First-principles data

| Formula | Space group | System | Theory | Phonon-limited resistivity at 77 K from the Ziman formula (r2SCAN, including any spin-orbit correction) [micro-ohm cm] |
|---|---|---|---|---|
| Mg3Ta5Au4 | P4/mmm | spin-orbit: if heavy | the Boltzmann equation for a metal (r2SCAN, scaled by Ziman's formula, with PBEsol's spin-orbit correction) | 8.65 |